r2SCAN on HSE06 geometries gives a S substitutional on N (S$_{\mathrm{N}}$) in 2H-AlN (charge 0, spin 1/2, about Cs symmetry, nucleus: Al with 3 N at 1.88 to 1.89 Å and 1 S at 2.31 Å, with the most spin) a ²⁷Al C$_{Q}$ of 5.05 MHz and a spin-up minus spin-down electron count in the atom's Voronoi cell of 0.273 electrons.
r2SCAN on HSE06 geometries predicts that Ga on Al's site next to Ge on Al's site in alpha-Al2O3 in R-3c (charge 0, spin 1/2, about C3 symmetry, nucleus: Al with 6 O at 1.84 to 1.98 Å, 2.85 Å from the atom with the most spin, mean of 3 alike) (remark: this charge is never the stable one) has a ²⁷Al C$_{Q}$ of 2.06 MHz and a spin-up minus spin-down electron count in the atom's Voronoi cell of -0.001 electrons.